DFT results

Within r²SCAN, IrPdGe₂(010) (space group #26) (6.2 Å slab) is found to have a density of states N(E) averaged over approximately EF ± 0.2 eV of 0.288 states/eV per atom.
Within GGA-PBE, ordered Mg₀.₇₅Zn₀.₂₅O (space group #221) is found to have a formation enthalpy of -2.4 eV per atom.
Within HSEsol, the (010) surface of SnGe2Se3 (space group Cm) (6.0 Å film) is found to have an electron affinity (EA) of 3.9 eV.
A neutral Y-on-Pt antisite in YPtGa3 (space group I-4m2) (25-atom cell, from the pure elements) was studied in GGA-PBEsol, where its defect formation enthalpy ΔHf equals 2.4 eV.
Within GGA-PBEsol, Ni₃Sn(0001) (space group #194) (8.5 Å slab) (remark: doubtful: it includes the strain energy of another functional's geometry) is found to have a surface energy σ of 1.7 J/m2.
An Al-for-Si substitution in Si₄Ge₃C (space group #215) (sublattice concentration 1/16) was studied in GGA-PBE, where its lattice parameter along the a axis equals 5.308 Å, its mean dopant–nearest-neighbour distance equals 2.083 Å and its relative change in volume per atom equals 0.513 %.
Within DFT-LDA, a neutral W monovacancy in ordered W₀.₅Mo₀.₅PCl (space group #156) (24-atom supercell, elemental reference states) (remark: doubtful: it includes the strain energy of another functional's geometry) is found to have a defect formation enthalpy ΔHf of 2.3 eV.
Within r²SCAN, neutral Hf on the Zr site in Hf₂ZrSe₆ (space group #164) (36-atom supercell, elemental reference states) (remark: doubtful: it includes the strain energy of another functional's geometry) is found to have a defect formation enthalpy ΔHf of 0.0 eV.
Within HSE, a two-dimensional (2D) nanosheet of ZrSnS₄ is found to have an ionization potential of 7.2 eV.
rock-salt gallium nitride was studied in GGA-PBEsol (remark: doubtful), where its mean clamped-ion dielectric constant equals 8.127 and its static refractive index n(0) averaged over directions equals 2.851. As measured, GaN (hexagonal, P63mc) has an electronic permittivity of 5.35 (298 K). As measured, GaN (wurtzite, P63mc) has a refractive index of 2.33 (visible range).
Within PET-OMat-S (machine-learned potential), Ca₃Ag₃PSb₂ (space group #174) is found to have a volume per atom of 24 Å³/atom.
Within r²SCAN, a neutral P interstitial in CsMn₂P₂ (space group #139) (25-atom supercell, elemental reference states) (remark: doubtful: it includes the strain energy of another functional's geometry) is found to have a defect formation enthalpy ΔHf of 2.5 eV.
InGaScAlO₆ (space group #8) was studied in GGA-PBEsol, where its volume per atom equals 12 Å³/atom.
A N-for-C substitution (site 4 of 4) in ordered Si₂.₅Ge₀.₅C₂ (space group #8) (with 8.33% nitrogen) was studied in r²SCAN, where its lattice parameter along the a axis equals 10.74 Å, its unit-cell parameter b equals 3.167 Å, its unit-cell parameter c equals 7.992 Å, its average nearest-neighbor distance at the 4-coordinate dopant site equals 1.938 Å and its relative change in volume per atom equals -0.628 %.
A (101̄0)-oriented surface of AlN (aluminum nitride) (10.8 Å slab) was studied in SCAN, where its electron affinity (EA) equals 2.8 eV. Experiment gives AlN (P63mc) an electron affinity of 1.9 eV.
The (001) surface of W3Ge2Si4 (space group C2/m) (4.5 Å film) was studied in GGA-PBEsol, where its density of states N(E) averaged over approximately EF ± 0.2 eV equals 0.497 states/eV per atom.
Hf substituting for Zr in ZrTiSi4 (space group F222) (1 in 6) was studied in GGA-PBE, where its substitution energy equals 0.1 eV.
Within GGA-PBE, a sheet of PbICl (remark: doubtful) is found to have an ionization potential of 6.6 eV.
The (100) surface of TiPtSiGe (space group Pmn21) (5.4 Å film) was studied in GGA-PBE, where its surface energy σ equals 1.5 J/m2.
Within PET-OMat-S (machine-learned potential), the (11-20) surface of MgIn2TiN4 (space group P-6m2) (8.8 Å film) is found to have a surface energy σ of 1.2 J/m2.
Within RPBE, a Sb-for-Te substitution (site 3 of 6) in Hg₂ZnTe₃ (space group #1) (sublattice concentration 1/12) is found to have a substitution energy of 1.2 eV.
RbFe₂Bi₂(101) (space group #139) (7.0 Å slab) was studied in GGA-PBEsol, where its surface energy σ equals 0.7 J/m2.
Within r²SCAN, ordered Si₀.₅Ge₀.₅ (space group #4) is found to have an average distance from Ge to its 4 nearest neighbors of 2.444 Å and an average distance from Si to its 4 nearest neighbors of 2.419 Å.
A sheet of HfSn3Se8 (space group P-3m1) (2 layers) was studied in HSE06@PBE, where its calculated bandgap equals 0.8 eV.